{"formula": "Zn3Ga2Ge3N8", "sg": "P-4", "xc": "PET-OMat-S (machine-learned potential)", "K_0 [GPa]": 158}
{"formula": "ordered MgPbSe1.5Te0.5", "sg": "P1", "xc": "DFT (PBEsol)", "remark": "doubtful: it relaxed to a cell whose proportions differ from the given one's by over 8%", "K_0 [GPa]": 34}
{"formula": "Mn5PtC2 (manganese platinum carbide)", "sg": "Immm", "xc": "r2SCAN meta-GGA", "remark": "doubtful: the cell is unstable against strain in DFT", "K_0 [GPa]": 110}
{"formula": "CaTi2Ir3", "sg": "P4/mmm", "xc": "DFT (PBEsol)", "K_0 [GPa]": 156}
{"formula": "NbCoC2 (niobium cobalt carbide)", "sg": "P4/mmm", "xc": "DFT (PBEsol)", "K_0 [GPa]": 299}
{"formula": "Ba2SrCu3As3 (barium strontium copper arsenide)", "sg": "R32", "xc": "r2SCAN meta-GGA", "K_0 [GPa]": 59}
{"formula": "LaY2IrO7 (lanthanum yttrium iridium oxide)", "sg": "Cmcm", "xc": "SevenNet-0 (machine-learned potential)", "K_0 [GPa]": 138}
{"formula": "Au-Cu-In compound AuCu3In", "sg": "Imma", "xc": "PET-MAD-S 1.6 (machine-learned potential)", "K_0 [GPa]": 115}
{"formula": "SrAl2Ge2O8", "sg": "P-3", "xc": "rigid-ion Morse (force field)", "K_0 [GPa]": 80}
{"formula": "BaAs3 (barium arsenide)", "sg": "C2/m", "xc": "HSE06 hybrid DFT", "K_0 [GPa]": 38}
{"formula": "Mg-Zn-Ga compound MgZn6Ga2", "sg": "Immm", "xc": "SevenNet-0 (machine-learned potential)", "K_0 [GPa]": 57}
{"formula": "NbWSi2C4", "sg": "P3m1", "xc": "PET-OMat-S (machine-learned potential)", "K_0 [GPa]": 202}
{"formula": "Ca2SCl2", "sg": "R-3m", "xc": "HSE06+D3(BJ)", "K_0 [GPa]": 30}
{"formula": "PdTl2F6 (palladium thallium fluoride)", "sg": "P-3m1", "xc": "DFT (PBEsol)", "K_0 [GPa]": 28}
{"formula": "Ta-Nb-W compound Ta4NbW", "sg": "P4/mmm", "xc": "MACE-MPA-0 (machine-learned potential)", "K_0 [GPa]": 216}
{"formula": "AuSnSb", "sg": "P213", "xc": "DFT (PBEsol)", "K_0 [GPa]": 83}
{"formula": "Ba-Zn-Hg-In compound Ba6Zn2HgIn3", "sg": "Immm", "xc": "DFT (PBEsol)", "K_0 [GPa]": 26}
{"formula": "Ca2LaInSeS3", "sg": "Pm", "xc": "MACE-MPA-0+D3(BJ) (machine-learned potential)", "K_0 [GPa]": 37}
{"formula": "Zr-V-Ga compound Zr6VGa2", "sg": "P-62m", "xc": "r2SCAN meta-GGA", "remark": "doubtful: it relaxed to a cell whose proportions differ from the given one's by over 8%", "K_0 [GPa]": 106}
{"formula": "VFeNiZn3", "sg": "I4/mmm", "xc": "SevenNet-l3i5 (machine-learned potential)", "K_0 [GPa]": 141}
{"formula": "Ta3Nb3Pt2", "sg": "R32", "xc": "DFT (PBEsol)", "K_0 [GPa]": 232}
{"formula": "ordered Hf0.25Zr0.25Ti0.5Se2", "sg": "C2/m", "xc": "rVV10", "K_0 [GPa]": 37}
{"formula": "ordered Al2Se1.5S1.5", "sg": "Cm", "xc": "rVV10", "K_0 [GPa]": 40}
{"formula": "BaRh3Ge2", "sg": "P6/mmm", "xc": "PET-OMAD-S (machine-learned potential)", "K_0 [GPa]": 132}